First-principles data

| Formula | Symmetry | Case | Functional | Result |
|---|---|---|---|---|
| plutonium monosilicide | #62 | (211)-oriented surface | r²SCAN | vacuum work function 3.26 eV |
| Ni<sub>6</sub>TiW | #187 | - | r²SCAN | elongation of the equilibrium morphology 1; equilibrium morphology flatness 1; fraction of the Wulff shape covered by the predominant {hkl} family 35 %; ⟨γ⟩_Wulff 2.58 J/m^2; formation energy of a 5 nm nanoparticle -0.010 eV/atom; sphericity of the equilibrium crystal shape 0.95 |
| AlGeRe | #107 | - | r2SCAN+rVV10 | G 168 GPa; tensile modulus 398 GPa |
| CuNiSe2 | P-1 | (010) surface | r²SCAN | surface energy per unit area 0.38 J/m^2 |
| Al<sub>2</sub>GeMgN<sub>4</sub> | #31 | - | DD-RSH-CAM | calculated E<sub>g</sub> (DD-RSH-CAM) 5.67 eV |
| Ba<sub>7</sub>MgO<sub>32</sub>Sr<sub>8</sub> | #1 | - | r2SCAN0 | ρ<sub>calc</sub> 4.98 g/cm³; energy relative to the most stable decomposition products 61 meV per atom |
| CrGe<sub>7</sub>Sn<sub>24</sub>Te<sub>32</sub> | #160 | - | HSE | calculated electronic band gap 0.00 eV |
| strontium silicofluoride | #166 | - | r²SCAN | bulk modulus 71 GPa |
| orthorhombic SiAs2 | Pbam | - | r2SCAN+rVV10 | bulk modulus 26 GPa |
| O<sub>19</sub>Os<sub>4</sub>Sr<sub>7</sub> | #12 | - | a learned potential, on slabs that it relaxed and DFT didn't | Wulff-averaged surface energy from slabs optimized by a machine learning interatomic potential without DFT relaxation 0.88 J/m^2; area fraction of the dominant facet family in the Wulff shape (MLIP-relaxed slabs, no DFT relaxation) 18 %; flatness of the Wulff construction from slabs optimized with a machine-learned interatomic potential and not with DFT 1.221; elongation of the equilibrium crystal shape from slabs relaxed with a machine-learned potential rather than DFT 1.05; Wulff shape sphericity (MLIP-relaxed slabs, no DFT relaxation) 0.93 |
| CdMg<sub>5</sub>S<sub>6</sub> | #12 | (131)-oriented surface | r²SCAN | surface energy per unit area 0.47 J/m^2 |
| FeRh<sub>3</sub> | #139 | - | r²SCAN | ρ<sub>calc</sub> 11.24 g/cm³; energy relative to the most stable decomposition products 38 meV per atom; E<sub>coh</sub> per atom 5.33 eV/atom; electronic density of states at the Fermi level N(E<sub>F</sub>) 0.92 per eV per atom |